Simulation summary

At the PET-OMAD-S (machine-learned potential) level, CuAgZnBr4 (copper silver zinc bromide) (P1) (P1 order with 50% unlike pairs) shows a volume of 26.3 Å³/atom.

At the r2SCAN meta-GGA level, HfZr3Ni2Ge2Si2 (Cm) (at 5 GPa) shows a volume of 15.8 Å³/atom.

According to PET-OMAD-S+D3(BJ) (machine-learned potential), C2H6Br5SeTa (Cmc21) (+0.8% biaxial strain in the (100) plane) has a volume of 18.3 Å³/atom.

According to MACE-MPA-0 (machine-learned potential), Hf3ZrSi2Te2 (P3m1) has a volume of 21.6 Å³/atom.

According to r2SCAN meta-GGA, In2Sc3Ga2As7 (I4mm) has a volume of 21.1 Å³/atom.

According to r²SCAN+D3(BJ), MgZn2O3 (magnesium zinc oxide) (P3m1) has a volume of 11.7 Å³/atom.

According to DFT (PBEsol), Rb2PbHfSe4 (rubidium lead hafnium selenide) (P-1) (P2/m order) has a volume of 29.5 Å³/atom.

According to DFT (PBEsol), Sc2PdAu (P4/mmm) has a volume of 18.1 Å³/atom.